DFT results

Cu2ZrTe2Se (space group C2/m), (20-1) surface
functional: DFT-r2SCAN
specific surface energy: 0.19 J/m^2

ordered SnTe0.5S0.5 (space group Pmn21), (010)-oriented surface
functional: DFT-r2SCAN
specific surface energy: 0.12 J/m^2

PtAg2H2 (space group Cmcm), (010) surface
functional: r²SCAN+D4
specific surface energy: 0.22 J/m^2

YMnCo4 (space group I-4m2), (112)-oriented surface
functional: DFT-r2SCAN
specific surface energy: 1.92 J/m^2

SmBi3 (space group Pm-3m), (111)-oriented surface
functional: r²SCAN+rVV10
specific surface energy: 0.53 J/m^2

Rb3As4OBr4Cl2F7 (space group P1), (010)-oriented surface
functional: DFT-r2SCAN
specific surface energy: 0.08 J/m^2

C15 HfCo2, (211)-oriented surface
functional: DFT-r2SCAN
specific surface energy: 2.61 J/m^2

FeSeS (space group Pmn21), (012)-oriented surface, no spin
functional: r²SCAN+rVV10
remark: may be polar
specific surface energy: 1.33 J/m^2

Y2Sc4O9 (space group P63cm), (10-10) surface
functional: DFT-r2SCAN
specific surface energy: 1.29 J/m^2

Hf2Ta6MoSn3 (space group Cccm), (191)-oriented surface
functional: DFT-r2SCAN
specific surface energy: 1.88 J/m^2

ZnB4Se3 (space group P-43m), (211)-oriented surface
functional: DFT-r2SCAN
remark: may be polar
specific surface energy: 0.14 J/m^2

Cu2AuVSe4 (space group P-42m), (112)-oriented surface
functional: DFT-r2SCAN
remark: may be polar
specific surface energy: 0.54 J/m^2

ordered Cd0.375Zn0.625Br2 (space group C2), (001)-oriented surface
functional: DFT-r2SCAN
specific surface energy: 0.15 J/m^2

CaGa2N2 (space group P-6m2), (10-10) surface
functional: DFT-r2SCAN
remark: may be polar
specific surface energy: 1.45 J/m^2

Cs4Al2O4(O2) (space group C2), (40-1) surface
functional: DFT-r2SCAN
specific surface energy: 0.50 J/m^2

Na3W2O7 (space group P42/mnm), (001)-oriented surface
functional: r²SCAN+rVV10
specific surface energy: 0.54 J/m^2

MoAl2 (space group P6222), (21-31)-oriented surface
functional: DFT-r2SCAN
specific surface energy: 1.77 J/m^2

Nb3Mo4 (space group R-3m), (10-14)-oriented surface
functional: DFT-r2SCAN
specific surface energy: 3.00 J/m^2

CdSb2 (space group P21/c), (010)-oriented surface
functional: r²SCAN+rVV10
specific surface energy: 0.46 J/m^2

MgI2 (magnesium iodide) (space group Ibam), (110)-oriented surface
functional: r²SCAN+rVV10
specific surface energy: 0.09 J/m^2

Ta10Ga5GeC2 (space group P1), (010)-oriented surface
functional: DFT-r2SCAN
specific surface energy: 1.72 J/m^2

ZnGaAlGeN4 (space group Pc), (010)-oriented surface
functional: DFT-r2SCAN
specific surface energy: 1.94 J/m^2

SrBe3O4 (space group P-62c), (10-10)-oriented surface
functional: DFT-r2SCAN
specific surface energy: 1.29 J/m^2

ordered Hg0.5Zn0.5O (space group I-4m2), (100)-oriented surface
functional: r²SCAN+rVV10
specific surface energy: 0.39 J/m^2

Ca3AgSn3 (space group C2/m), (10-1)-oriented surface
functional: DFT-r2SCAN
specific surface energy: 0.67 J/m^2

ZnGa2SnAs4 (space group I-42m), (110)-oriented surface
functional: r²SCAN+rVV10
specific surface energy: 0.83 J/m^2

Ba5YO6 (space group C2/m), (131)-oriented surface
functional: DFT-r2SCAN
specific surface energy: 0.38 J/m^2

Ba2SrCa2Ge2N6 (space group C2/c), (11-2)-oriented surface
functional: DFT-r2SCAN
specific surface energy: 0.88 J/m^2

K2Zn2As2Br (space group I4/mmm), (001) surface
functional: DFT-r2SCAN
specific surface energy: 0.32 J/m^2

ScGa2RhO6 (space group R-3m), (01-12)-oriented surface
functional: DFT-r2SCAN
remark: perhaps lowered by a distortion
specific surface energy: 1.49 J/m^2

Cr3Os7C2 (space group P-6m2), (0001) surface
functional: DFT-r2SCAN
specific surface energy: 2.86 J/m^2

Ge3Te4 (space group R-3m), (0001)-oriented surface
functional: r²SCAN+rVV10
specific surface energy: 0.19 J/m^2